| compound | space group | theory | result |
|---|---|---|---|
| SrCaSn | F-43m, no. 216 | DFT (LDA) | hole mass (harmonic mean over directions) 0.451 m_e; shear modulus (Hill average) 18.66 GPa; Young's modulus (Hill average) 46.99 GPa; elastic constant C11 63.89 GPa; elastic constant C12 16.77 GPa |
| MgZnCd3Te5 | P1 | DFT (r2SCAN) | hole mass (harmonic mean over directions) 0.268 m_e; shear modulus (Hill average) 15.61 GPa; Young's modulus (Hill average) 41.59 GPa; highest zone-centre vibration of the computed cell 247.8 cm⁻¹; energy of mixing from MgZn4Te5 and MgCd4Te5 in the I-4 structure 2.087 meV/atom; Poisson's ratio (Hill average) 0.332 |
| NaCaHgSb | F-43m, no. 216 | WC | hole mass (harmonic mean over directions) 0.150 m_e |
| BaAl2ZrO6 | P-3m1, no. 164 | r2SCAN+rVV10 | hole mass (harmonic mean over directions) 1.388 m_e |
| MgPb3SeTe3 | R3m, no. 160 | DFT-PBEsol | hole mass (harmonic mean over directions) 0.464 m_e |
| Ca2SrTi2O7 | I4/mmm, no. 139 | AM05 | hole mass (harmonic mean over directions) 1.256 m_e |
| KAu2PSe4 | I222, no. 23 | DFT (LDA) | hole mass (harmonic mean over directions) 0.685 m_e |
| chalcopyrite LiGaSe2 | - | WC | hole mass (harmonic mean over directions) 0.432 m_e |